Calculated properties

Crystal; System; Functional; Remark; Log10 of the net rate per site in s⁻¹, ignoring competing reactions (150 °C); Log10 of the net rate per site in s⁻¹, ignoring competing reactions (250 °C); Log10 of the net rate per site in s⁻¹, ignoring competing reactions (350 °C)
HfO₂ (amorphous, bare surface); "reaction [C6H6N]* + Ru(tmm)(CO)3 → [C6H6N]Ru(tmm)(CO)2* + CO (Ru(tmm)(CO)3 = tricarbonyl(trimethylenemethane)ruthenium) at a full inhibitor layer of aniline (bound by aniline → C6H6N* + H*; 1.7 per nm²), less one molecule per cell,, cell footprint 1.19 nm², gas pressure set to 10 Pa"; transition-state theory on r2SCAN+rVV10; "not checked against measurements; an unconfirmed saddle; one patch of a glass that a learned potential made; the reference layer relaxed to a lower form; with estimated vibrations"; -7.6; -6.2; -5.3